DFT results

SnPb₃Se₃Te (space group R3m), biaxial ε∥ = -2%, (0001) plane; GFN1-xTB (tight binding) (remark: without LO-TO splitting); highest phonon wavenumber at q = 0 (without LO–TO splitting) 203 1/cm
YAsO₂S (space group P3m1); DFT-HSE06; ρ 4.870 g/cm3; average nearest-neighbor distance 2.182 Å; unit-cell parameter a 3.746 Å; c 6.396 Å; average of the 4 shortest interatomic distances from the As site 2.108 Å
Li2TeBr6 (space group R-3); r²SCAN+D3(BJ); ΔEf -1.2 eV/atom
PbSi₂CGe₂ (space group P3m1), biaxial ε∥ = +3%, (11-20) plane; WC; average DOS within approximately ±0.2 eV of the Fermi level 0.088 states/eV per atom; E_strain 18.78 meV per atom; avg. in-plane stress (+ = tension) 4.555 GPa
SnNiScLi (space group F-43m); MACE-MPA-0+D3(BJ) (machine-learned potential); lowest zone-centre optic mode frequency (negative when imaginary) 181.7 1/cm
Ta₂Y₂GeSi (space group P4mm); DFT (LDA); average DOS within approximately ±0.2 eV of the Fermi level 0.994 states/eV per atom
Pt₂FeSb (space group I4/mmm); DFT-PBEsol; magnetic moment 0.7 Bohr magnetons per atom
InGa3PSb3 (space group Amm2); DFT-r2SCAN; average DOS within approximately ±0.2 eV of the Fermi level 0.051 states/eV per atom
AlBN2 (space group Pm), at 2.5 GPa; rev-vdW-DF2; volume per atom 9 Å3/atom
Cs2MgSnCl6 (space group Fm-3m); PET-MAD-S 1.6 (machine-learned potential); ΔEf -2.0 eV/atom
NbZrC (space group P-62m), using the ZrWC cell parameters; rev-vdW-DF2; average DOS within approximately ±0.2 eV of the Fermi level 0.822 states/eV per atom
SnGeSi (space group C2/m); DFT-HSE06; theoretical band gap Eg 0.5 eV